Calculated properties

Gd2 Hf1 O5 [#63] by r2SCAN → volume 16 Å³/atom
LiSr3MgAs3 [Pm] by r2SCAN → density 3.95 g/cm³, energy above competing phases 36 meV/atom, cohesive energy 3.38 eV/atom
Mn1 N4 Ta3 [#13] by r2SCAN → energy of formation -1.0 eV/atom
Be5 Os1 [#216] by r2SCAN → bulk modulus 183 GPa
Al1 B4 Ni4 [#71] by PBE → energy of formation -0.2 eV/atom
ordered CsFeAs0.5P0.5 [#99] by r2SCAN → energy of formation -0.4 eV/atom
Fe2 Hg1 O6 Ta1 [#2] by r²SCAN+U → energy of formation -2.0 eV/atom
Au1 Na1 Se2 [#14] by PBE → density 6.19 g/cm³, energy above competing phases -22 meV/atom, cohesive energy 2.86 eV/atom
Cu1 S2 Ta1 [#62] by r2SCAN → volume 16 Å³/atom
O4 Rh1 V1 [#109] by r2SCAN → energy of formation -1.8 eV/atom
Gd2 Pt1 Sb2 [#186] by r2SCAN → volume 26 Å³/atom
Ho1 Li1 O2 [#156] by r2SCAN → energy of formation -3.1 eV/atom